DFT results

[HISS] fluorine-on-oxygen substitutional defect in InGaZnO4 (amorphous, low density, 5.53 g/cm³), E_F = CBM, chemical-potential references ½F2, ½O2 (remark: a learned potential made the glass; not checked against measurements): standard deviation over sites of the formation energy (charge +1) = 0.44 eV
[DD-PBE0] interstitial H in amorphous Ga-Zn oxide (Ga:Zn = 1:2), Fermi level at the conduction band minimum, against ½H2 (remark: a learned potential made the glass; not checked against measurements; some of its traps are shallow in r2SCAN, and may ionise in a larger cell): standard deviation over sites of the formation energy (charge -1) = 0.25 eV
[HSE06 (relaxed in HSE06)] F on O's site in amorphous In2O3, Fermi level at the conduction band minimum, against ½F2 and ½O2 (remark: a learned potential made the glass; not checked against measurements; the sites that gave a value needn't be typical; some sites trap no further electrons; some of its traps are shallow in r2SCAN, and may ionise in a larger cell): standard deviation over sites of the formation energy (charge -1) = 0.78 eV
[HSE06] Cl_O in amorphous In-Ga-Zn-O (In:Ga:Zn = 3:1:1), E_F = CBM, chemical-potential references ½Cl2, ½O2 (remark: a learned potential made the glass; not checked against measurements; some sites trap no further electrons): standard deviation over sites of the formation energy (charge +1) = 0.64 eV